As measured, Pt on SiO2 (amorphous) has a Schottky barrier for electrons of 4.3 eV (film, 300 K, photoelectric threshold, metal into oxide, internal photoemission). With r²SCAN+rVV10 with HSE06 band edges, we obtain for trigonal SiO$_{2}$(10$\bar{1}$0) covered by fcc Pt(111), fit 3 (remark: this method failed a lab check: a barrier's change between two metals on one substrate) an electron injection barrier of 4.60 eV and a hole injection barrier of 3.26 eV.

Calculations on a cubic PbTiO$_{3}$(100)/monoclinic AlNbO$_{4}$(001) junction with r²SCAN+rVV10 yield a work of separation of 1.76 J/m^2, a shortest distance across the interface of 1.96 Å and an interface dipole potential step ΔV of -0.699 eV.

Calculations on hexagonal CdS(11$\bar{2}$0)/trigonal CaMg$_{2}$N$_{2}$(10$\bar{1}$1) with r²SCAN+rVV10 with HSE06 band edges yield a barrier height for holes going from CdS to CaMg$_{2}$N$_{2}$ of -0.886 eV and a barrier height for electrons going from CaMg$_{2}$N$_{2}$ to CdS of -2.00 eV.

With r²SCAN+rVV10, we obtain for a SiC(110) (F$\bar{4}$3m)/cubic SiGe(110) junction a work of separation of 2.90 J/m^2, a shortest distance across the interface of 1.88 Å and an interface dipole potential step ΔV of -0.0551 eV.

With HSE06 with spin–orbit coupling, we obtain for Hg0.375Cd0.625S/Hg0.375Cd0.625S0.875Te0.125 on Hg0.375Cd0.625S(001) a barrier height for electrons going from Hg$_{0.375}$Cd$_{0.625}$S to Hg$_{0.375}$Cd$_{0.625}$S$_{0.875}$Te$_{0.125}$ of -0.00690 eV, a barrier height for holes going from Hg$_{0.375}$Cd$_{0.625}$S to Hg$_{0.375}$Cd$_{0.625}$S$_{0.875}$Te$_{0.125}$ of -0.475 eV, a calculated bandgap of Hg$_{0.375}$Cd$_{0.625}$S of 1.37 eV and a calculated bandgap of Hg$_{0.375}$Cd$_{0.625}$S$_{0.875}$Te$_{0.125}$ of 0.887 eV.

With r²SCAN+rVV10, we obtain for a cubic VN(100)/cubic Cs$_{2}$SnCl$_{6}$(100) junction (remark: this method failed a lab check: work of separation) a work of separation of 0.222 J/m^2.

Calculations on Bi on InAs(001) with r²SCAN with HSE06 band edges (remark: this method failed a lab check: a barrier's change between two contacts on one III–V crystal; this method failed a lab check: a barrier's change between two nitrides or other such compounds on Si or Ge) yield an electron injection barrier of -0.193 eV and a hole injection barrier of 0.442 eV.

With r²SCAN+rVV10 with HSE06 band edges, we obtain for Fm-3m CaO(100) on R-3m Al4C3(0001) a barrier height for holes going from CaO to Al$_{4}$C$_{3}$ of -1.93 eV and a barrier height for electrons going from Al$_{4}$C$_{3}$ to CaO of 1.24 eV.

Calculations on a tetragonal BiOI(001)/β-SiB$_{3}$(010) junction with r²SCAN+rVV10 yield a work of separation of 0.368 J/m^2, a shortest distance across the interface of 2.77 Å and an interface dipole potential step ΔV of -0.196 eV.

With r²SCAN+rVV10, we obtain for a tetragonal MoO$_{2}$(100)/PbFCl-type CaHBr(001) junction a shortest distance across the interface of 3.13 Å and an interface dipole potential step ΔV of 0.0156 eV.

With r²SCAN+rVV10 with HSE06 band edges, we obtain for cubic Sc$_{4}$C$_{3}$(100)/tetragonal CaO$_{2}$(001) a barrier height for holes going from Sc$_{4}$C$_{3}$ to CaO$_{2}$ of 2.74 eV and a barrier height for electrons going from CaO$_{2}$ to Sc$_{4}$C$_{3}$ of -1.40 eV.

With r²SCAN+rVV10, we obtain for a bcc V(110)/orthorhombic NiSi(001) junction, fit 4 a work of separation of 4.41 J/m^2, a shortest distance across the interface of 2.36 Å and a contact potential difference (CPD) of 0.392 eV.

Calculations on the K(110)/TaN-terminated ε-Fe2N-structured Ta$_{2}$N(10$\bar{1}$1) interface with r²SCAN+rVV10 yield a work of separation of 0.900 J/m^2, a work of adhesion W$_{ad}$ (at most 2γ_metal) of 0.265 J/m^2, a contact angle θ of 0 deg and an interfacial separation of 2.13 Å.

With r²SCAN, we obtain for Nb12 Sb1 Sn3 in Pmmm (partner: MgO(001), face: (1 1 0)) a r2SCAN-calculated adhesion work W$_{adh}$ at the interface with MgO(001) of 1.21 J/m^2 and a wetting ratio on MgO(001) (r2SCAN) of 0.29.

With r²SCAN+rVV10, we obtain for tetragonal V3B2(110)/rhombohedral BaSnF6(01-12) (remark: this method failed a lab check: work of separation) a work of separation of 2.67 J/m^2.

Calculations on fluorite CaF$_{2}$(111)/β-TeO$_{3}$(10$\bar{1}$1) with r²SCAN+rVV10 with HSE06 band edges yield a barrier height for holes going from CaF$_{2}$ to TeO$_{3}$ of -0.437 eV and a barrier height for electrons going from TeO$_{3}$ to CaF$_{2}$ of 5.91 eV.

Calculations on cubic ScNiSb(110)/cubic BeSe(110) with r²SCAN+rVV10 with HSE06 band edges yield a barrier height for holes going from ScNiSb to BeSe of 1.87 eV and a barrier height for electrons going from BeSe to ScNiSb of -1.11 eV.

Calculations on P63/mmc LiO(10-12) on R3m RbIO3(11-20) with r²SCAN+rVV10 yield a work of separation of 0.835 J/m^2, a shortest distance across the interface of 1.93 Å and an interface dipole potential step ΔV of 1.17 eV.

Calculations on a fcc Pb(110)/orthorhombic SrN$_{6}$(011) junction with r²SCAN+rVV10 (remark: this method failed a lab check: work of separation) yield a work of separation of 0.247 J/m^2.

Calculations on Bi(0001) on CdF2(111) (fluorite structure) with r²SCAN+rVV10 (remark: this method failed a lab check: a work of adhesion's change between two substrates) yield a work of separation of 0.400 J/m^2 and a work of adhesion W$_{ad}$ (at most 2γ_metal) of 0.401 J/m^2.

Calculations on a hexagonal SrAg$_{5}$(10$\bar{1}$0)/trigonal Pr$_{2}$O$_{2}$S(0001) junction with r²SCAN+rVV10 (remark: this method failed a lab check: work of separation) yield a work of separation of 0.804 J/m^2.

Calculations on trigonal ZrS$_{2}$(0001)/hexagonal MoTe$_{2}$(0001) with r²SCAN+rVV10 with HSE06 band edges yield a barrier height for holes going from ZrS$_{2}$ to MoTe$_{2}$ of -0.760 eV and a barrier height for electrons going from MoTe$_{2}$ to ZrS$_{2}$ of -0.297 eV.

Calculations on Ge/Al0.5Ga0.5As on Ge(110) with HSE06 with spin–orbit coupling yield a barrier height for holes going from Ge to Al$_{0.5}$Ga$_{0.5}$As of 0.913 eV, a calculated bandgap of Ge of 0.716 eV and a calculated bandgap of Al$_{0.5}$Ga$_{0.5}$As of 1.94 eV.

Calculations on orthorhombic BiVO$_{4}$(001)/2H-AgAlO$_{2}$(11$\bar{2}$0) with r²SCAN+rVV10 with HSE06 band edges yield a barrier height for holes going from BiVO$_{4}$ to AgAlO$_{2}$ of -0.271 eV and a barrier height for electrons going from AgAlO$_{2}$ to BiVO$_{4}$ of 0.403 eV.